We ran r2SCAN+U on Na2V(CO3)(SO4) in P21/m and found that its energy above hull (E_hull) is 95 meV/atom and its density is 2.69 g/cm^3.

We ran r2SCAN+rVV10 on TlAgScBr6 in C2 and found that its energy above hull (E_hull) is 63 meV/atom, its cohesion energy is 3.21 eV atom⁻¹, its density is 4.83 g/cm^3 and its formation enthalpy with spin-orbit coupling is -1.124 eV atom⁻¹.